{"formula": "Re2Mn3O12", "sg": "R-3, #148", "xc": "DFT (r2SCAN)", "formation energy [eV/atom]": -1.8}
{"formula": "Ni3Ta", "sg": "I4/mmm, #139", "case": "treated as non-magnetic", "xc": "DFT (r2SCAN)", "formation energy [eV/atom]": -0.3}
{"formula": "RhScS3", "sg": "P-1, #2", "xc": "DFT (r2SCAN)", "formation energy [eV/atom]": -1.4}
{"formula": "double perovskite Sr2CoFeO6", "sg": "Fm-3m", "xc": "DFT (r2SCAN)", "formation energy [eV/atom]": -2.1}